Computed values

- TiV2O7 [No. 205]: r2SCAN shifted to the HSE06 gap RI (long-wavelength limit) 2.13, ion-clamped dielectric constant 4.54, real refractive index (589 nm) 2.25, V-number 13, optical absorption edge at 1 μm⁻¹ (direct transitions only) 3.60 eV, calculated onset energy in excess of the band gap Eg 0.17 eV
- KAuBr2 [No. 166]: r2SCAN+rVV10 shifted to the HSE06 gap RI (long-wavelength limit) 1.66, ion-clamped dielectric constant 2.74, real refractive index (589 nm) 1.69, optical anisotropy Δn in the long-wavelength limit 0.232, birefringence Δn at 589 nm 0.253, V-number 31